DFT results

gas-phase dissociative electron attachment e⁻ + HtBu-amd → tBu-amd⁻ + H, parent molecule: N,N'-di-tert-butylacetamidine / ωB97M-V//ωB97X-D3(BJ) (remark: not checked against measurements) / thermochemical threshold energy at 0 K: 2.21 eV
the gas-phase dissociative ionization e⁻ + PH2(SH) → PH2 + SH⁺ + 2 e⁻ / PBE0-D3(BJ)//ωB97X-D3(BJ) (remark: not checked against measurements) / thermochemical threshold energy at 0 K: 13.15 eV
gas-phase dissociative electron attachment e⁻ + InH2(hmds) → InH2⁻ + hmds, hmds: bis(trimethylsilyl)amido / B2GP-PLYP-D3(BJ)//ωB97X-D3(BJ) (remark: not checked against measurements) / thermochemical threshold energy at 0 K: 2.36 eV
dissociative electron attachment to gas-phase Ru(CO)₃(PF₃) producing Ru(CO)₃⁻ and PF₃ / PBE0-D3(BJ)//ωB97X-D3(BJ) (remark: not checked against measurements) / thermochemical threshold energy at 0 K: -0.06 eV
dissociative electron attachment to gas-phase Pd(CO)₃ producing Pd(CO)₂⁻ and CO / B2GP-PLYP-D3(BJ)//ωB97X-D3(BJ) (remark: not checked against measurements) / thermochemical threshold energy at 0 K: 0.31 eV
gas-phase dissociative electron attachment e⁻ + Co(allyl) → Co⁻ + allyl / B2GP-PLYP-D3(BJ)//ωB97X-D3(BJ) (remark: not checked against measurements) / thermochemical threshold energy at 0 K: 0.97 eV
gas-phase dissociative ionization e⁻ + isoprene → CH3C(CH2)CHCH⁺ (rearranged) + H + 2 e⁻, parent molecule: 2-methyl-1,3-butadiene / ωB97M-V//ωB97X-D3(BJ) / thermochemical threshold energy at 0 K: 11.43 eV
reaction TaH₂Cl₂(g) + e⁻ → TaH₂Cl⁺(g) + Cl⁻(g) + e⁻ / CCSD(T)//ωB97X-D3(BJ) (remark: not checked against measurements) / thermochemical threshold energy at 0 K: 9.26 eV
electron-induced cleavage of a free Mo(C₆H₆)(CO) molecule into neutral Mo(C₆H₆), the CO⁺ fragment ion and 2 outgoing electrons / B2GP-PLYP-D3(BJ)//ωB97X-D3(BJ) (remark: not checked against measurements) / thermochemical threshold energy at 0 K: 16.17 eV
gas-phase dissociative electron attachment e⁻ + GaCl2(NEt2) → GaCl(NEt2) + Cl⁻ / ωB97M-V//ωB97X-D3(BJ) (remark: not checked against measurements) / thermochemical threshold energy at 0 K: 0.77 eV
gas-phase dissociative electron attachment e⁻ + GeH3(OSiMe3) → GeH3 + OSiMe3⁻ / B2GP-PLYP-D3(BJ)//ωB97X-D3(BJ) (remark: not checked against measurements) / thermochemical threshold energy at 0 K: 1.58 eV
gas-phase dissociative attachment (e + SnF₄(CO) → F + SnF₃(CO)⁻, anion made up of weakly associated fragments) / PBE0-D3(BJ)//ωB97X-D3(BJ) (remark: not checked against measurements) / thermochemical threshold energy at 0 K: 0.48 eV
reaction WO₂H₂(g) + e⁻ → W(O)H₂⁺(g) + O⁻(g) + e⁻ / PBE0-D3(BJ)//ωB97X-D3(BJ) (remark: not checked against measurements) / thermochemical threshold energy at 0 K: 14.33 eV
SiBr₃⁺ formation from gas-phase SiClBr₃ (e⁻ + SiClBr₃ → SiBr₃⁺ + Cl + 2e⁻) / ωB97M-V//ωB97X-D3(BJ) (remark: not checked against measurements) / thermochemical threshold energy at 0 K: 12.10 eV
gas-phase dissociative electron attachment e⁻ + HfCpCl → HfCl⁻ + Cp / B2GP-PLYP-D3(BJ)//ωB97X-D3(BJ) (remark: not checked against measurements; a ground state's spin is unsure) / thermochemical threshold energy at 0 K: 4.40 eV
gas-phase dissociative ionization e⁻ + BMe2(NHtBu) → BMe2⁺ + NHtBu + 2 e⁻ / B2GP-PLYP-D3(BJ)//ωB97X-D3(BJ) (remark: not checked against measurements) / thermochemical threshold energy at 0 K: 11.46 eV
the gas-phase dissociative electron attachment e⁻ + ZnMe(CH2tBu) → Zn(CH2tBu)⁻ + CH3 / B2GP-PLYP-D3(BJ)//ωB97X-D3(BJ) (remark: not checked against measurements) / thermochemical threshold energy at 0 K: 2.24 eV
gas-phase negative ion formation via e⁻ + LaOCl → LaCl + O⁻ / r2SCAN-D4//ωB97X-D3(BJ) (remark: not checked against measurements; a ground state's spin is unsure) / thermochemical threshold energy at 0 K: 6.15 eV
the gas-phase dissociative ionization e⁻ + Si(OEt) → Si + OEt⁺ (rearranged) + 2 e⁻ / CCSD(T)//ωB97X-D3(BJ) (remark: not checked against measurements) / thermochemical threshold energy at 0 K: 10.86 eV
the gas-phase dissociative electron attachment e⁻ + tBuNHNH2 → CH3C(CH2)(CH3)NHNH2 + H⁻, parent molecule: tert-butylhydrazine / ωB97M-V//ωB97X-D3(BJ) (remark: not checked against measurements) / thermochemical threshold energy at 0 K: 3.55 eV
the gas-phase dissociative ionization e⁻ + IrBr(CO) → IrBr⁺ + CO + 2 e⁻ / PBE0-D3(BJ)//ωB97X-D3(BJ) (remark: not checked against measurements) / thermochemical threshold energy at 0 K: 11.58 eV
gas-phase dissociative attachment (e + CH₂FCHF₂ → H + CH₂FCF₂⁻, anion made up of weakly associated fragments), parent molecule: 1,1,2-trifluoroethane / ωB97M-V//ωB97X-D3(BJ) (remark: not checked against measurements) / thermochemical threshold energy at 0 K: 2.08 eV
the gas-phase dissociative electron attachment e⁻ + GaEtCl → GaCl⁻ + C2H5 / r2SCAN-D4//ωB97X-D3(BJ) (remark: not checked against measurements) / thermochemical threshold energy at 0 K: 0.36 eV
gas-phase dissociative electron attachment e⁻ + Se(SMe)2 → Se(SMe)⁻ + SMe / B2GP-PLYP-D3(BJ)//ωB97X-D3(BJ) (remark: not checked against measurements) / thermochemical threshold energy at 0 K: 0.31 eV